Simulation summary

## Cd3Zn3S2Se4 (space group P3m1)
Stillinger-Weber (force field) results
Voigt–Reuss–Hill shear modulus: 33.29 GPa
Young's modulus (Voigt–Reuss–Hill average): 85.14 GPa
c11: 115.9 GPa
c12: 44.61 GPa
c13: 37.00 GPa
c33: 109.1 GPa

## ScAuO2 (space group R-3m, No. 166)
PBEsol results
hole effective mass (harmonic mean over directions): 0.349 m_e
Voigt–Reuss–Hill shear modulus: 43.34 GPa
Young's modulus (Voigt–Reuss–Hill average): 118.6 GPa
c11: 209.4 GPa
c12: 76.37 GPa